Computed values

[DFT (r2SCAN)] non-crystalline Si₃N₄ with NH₂ and NH, rearranged, then with added HCl at an areal density of 3.4 nm⁻², recoil ejection of NH3 from the surface, surface-normal impulse toward the vacuum on all of NH₃, linked to the slab by 1 N–Si bond, its N located 2.00 Å below the uppermost atom, 1.16 nm² cell at 0 K (remark: a learned potential made the glass): d(N–Si) for the bond to the surface before the kick = 1.81 Å, mean d_N-H within the group before the kick = 1.05 Å, summed Bader atomic charges of the moiety before the momentum kick = -0.06 e, Bader charge on the kicked N atom before the kick = -1.62 e, pre-recoil average Bader net charge of the silicon atoms bonded to it = 3.05 e